{"compound": "interstitial B atom in the subsurface layers of the Co/Si-terminated CoSi2(110) slab", "system": "B areal density 1.2 nm⁻², energetically preferred site in the top 2.15 Å of the solid", "method": "rev-vdW-DF2", "remark": "a host atom moved far off its site", "height of B above the clean surface's top atoms [Å]": -0.61, "distance from B to the nearest Co [Å]": 1.99, "distance from B to the nearest Si [Å]": 2.04, "Bader charge of B [e]": -0.58}
{"compound": "the transition state for diffusion of B into the Ni-terminated δ-Ni2Si(100) surface", "system": "axes b < a < c, 1.9 B atoms/nm², between its most stable site on the surface and that up to 2.15 Å deep", "method": "rev-vdW-DF2", "height of B above the clean surface's top atoms [Å]": -0.67, "distance from B to the nearest Ni [Å]": 1.86, "distance from B to the nearest Si [Å]": 2.02, "Bader charge of B [e]": -0.29}